DFT results

| Formula | Symmetry | System | Functional | Remark | Result |
|---|---|---|---|---|---|
| first transition state in the aqueous cleavage of the Si-N bond of Si(NH2)2(OH)-NHSiH3 (a cluster model of silicon nitride) by water (helped by ethylenediamine) | - | 3 further explicit waters, etchant at 1 mol/L, associative path; at this point: Si-O forms and H transfer | B3LYP-D4/C-PCM | - | Si-N distance (bond to the leaving group) 1.745 Å; magnitude of the imaginary frequency 439 cm-1; Si-O distance (forming bond) 1.986 Å; angle between the forming bond and the bond to the leaving group 87 degrees |
| amorphous HfO2 with 6.7 OH per nm² | - | reaction O-[C4H12NSi]* + HfCp2Cl2 → O-Hf(C5H5)2Cl* + [C4H12NSi]Cl (HfCp2Cl2 = dichlorobis(cyclopentadienyl)hafnium) at a full inhibitor layer of bis(dimethylamino)dimethylsilane (bound by SiMe2(NMe2)2 + H* → SiC4H12N* + C2H7N; 1.7 per nm²), 1.19 nm² cell | rev-vdW-DF2//r2SCAN+rVV10 | not checked against measurements; from a constrained structure, not a true saddle; one patch of a glass that a learned potential made | transition-state energy (relative to the separated reactants) 3.12 eV; activation barrier (from the adsorbed state) 3.73 eV |
| alpha-Al2O3 | - | nearest-neighbor H_i–V_Al pair, in its lowest form at each charge | HSE06 | the spin is unsure; the supercell may bias an open shell's anisotropy; not checked against measurements | lowest principal value of the elastic dipole (positive if it expands the crystal) (charge 0) 1.7 eV; middle principal value of the elastic dipole (positive if it expands the crystal) (charge 0) 5.7 eV; highest principal value of the elastic dipole (positive if it expands the crystal) (charge 0) 9.7 eV |
| 3C-SiC | F-43m | Cl on C's site, charge +1, no free-carrier scattering | r2SCAN + T-matrix and Boltzmann transport | this method missed its lab check on dopants that give free carriers; the defect's scattering is probably a little low; may not be converged in the phonon mesh | lattice thermal conductivity at 300 K (1e17 defects/cm³) 503 W/(m K); lattice thermal conductivity at 300 K (1e18 defects/cm³) 486 W/(m K); lattice thermal conductivity at 300 K (1e19 defects/cm³) 400 W/(m K); lattice thermal conductivity at 300 K (1e20 defects/cm³) 236 W/(m K); lattice thermal conductivity at 300 K (1e21 defects/cm³) 109 W/(m K) |
| β-Ga2O3 (C2/m) with Nb on 4.17% of the Ga sites (1.6×10²¹ cm⁻³) | - | periodic array of neutral dopants, site beside 6 O, at the undoped r2SCAN lattice, site symmetry m, no spin-orbit coupling | r2SCAN | not checked against measurements; dopant states pin the Fermi level, so the carrier count is an estimate | mean energy of the second-lowest majority-spin Nb d level in the conduction band (above the valence band edge) 3.87 eV; bottom of the second-lowest majority-spin Nb d level in the conduction band (above the valence band edge) 3.77 eV; top of the second-lowest majority-spin Nb d level in the conduction band (above the valence band edge) 3.92 eV; filling of the second-lowest majority-spin Nb d level in the conduction band 66 %; share on Nb of the second-lowest majority-spin Nb d level in the conduction band 75 % |
| the gas-phase ion-pair formation e⁻ + RuO2Br2 → RuO2Br⁺ + Br⁻ + e⁻ | - | - | r2SCAN-D4//ωB97X-D3(BJ) | not checked against measurements; a ground state's spin is unsure | thermochemical threshold energy at 0 K 8.79 eV |
| MFM capacitor at V = 0 (film: Pca21 HfO2 (001), both electrodes: Rh (111)) | - | 8 cation planes thick, fcc Rh strained to fit the film, abrupt single-domain model, polarization counted from cubic fluorite, planes counted from the interface that the polarization points away from | r2SCAN+rVV10 | not checked against measurements; the electrode is strained by up to 5.8% | out-of-plane polar cation-anion offset in cation plane 2 0.31 Å; out-of-plane polar cation-anion offset in cation plane 3 0.31 Å; out-of-plane polar cation-anion offset in cation plane 4 0.32 Å; out-of-plane polar cation-anion offset in cation plane 5 0.32 Å; out-of-plane polar cation-anion offset in cation plane 6 0.32 Å; out-of-plane polar cation-anion offset in cation plane 7 0.35 Å |
| two-atom system of uncharged Ti and Mo in free space | - | lowest electronic state found, classical scattering by the repulsive part of the potential, Ti striking Mo at rest, by laboratory energy | scalar-relativistic r2SCAN | not checked against measurements | nuclear stopping cross section (at 150 eV) 241 eV Å²; nuclear stopping cross section (at 450 eV) 471 eV Å²; nuclear stopping cross section (at 1499 eV) 883 eV Å²; nuclear stopping cross section (at 4497 eV) 1330 eV Å² |
| the reaction Al(CH3)2Cl2* + TaCl4* → Ta(CH3)Cl4* + Al(CH3)Cl2* on Al-terminated Al3Ta(110) | - | - | RPBE//rev-vdW-DF2 | this method puts whole depositions too far uphill; the program warned about an electronic state | reaction energy (each species adsorbed separately) 0.58 eV |
| Si(111) with every top Si atom bearing a single H | - | etch step (*Si)SiF3 + HF(g) → *SiH + SiF4(g) (HF breaking the last Si-Si back bond), 1.15 nm² cell | transition-state theory on ωB97M-V//r2SCAN+rVV10 | r2SCAN+rVV10 missed its lab check on barriers | log10 of the rate of crossing the barrier in s⁻¹ (from the gas at 1 Torr, per free site, 25 °C) -20.7; log10 of the rate of crossing the barrier in s⁻¹ (from the gas at 1 Torr, per free site, 250 °C) -10.8; log10 of the rate of crossing the barrier in s⁻¹ (from the gas at 1 Torr, per free site, 600 °C) -5.4; log10 of the rate constant of crossing the barrier in s⁻¹ (from the adsorbed state, 25 °C) -14.5; log10 of the rate constant of crossing the barrier in s⁻¹ (from the adsorbed state, 250 °C) -3.5 |
| O interstitial in amorphous Ga-Zn-O (Ga:Zn = 5:1) | - | at a site where it rests at charge 0 as a peroxide ion, with O bonded to Ga at 1.84 Å, and O bonded to Ga at 1.87 Å, Ga at 1.93 Å | HSE06 | a learned potential made the glass; not checked against measurements, and a related check on crystals missed; one site in one model | transition level above valence band (0/-2) 1.74 eV |
| CHCHCCHCHCHC adsorbed on Pt(111) | - | - | RPBE//rev-vdW-DF2 | the same calculation in rev-vdW-DF2 missed its lab check | formation energy (against CH4(g) and H2(g)) 9.57 eV |